Simulation summary

We ran DFT-LDA on a two-dimensional (2D) nanosheet of HfS$_2$Se$_2$Zr [C2/m] (1 ML) and found that its ionization potential (IP) is 5.91 eV.

We ran GGA-PBE on the Ge$_2$O$_6$Ti (001) surface [C2] (thickness t = 5.9 Å) and found that its ionization potential (IP) is 7.77 eV.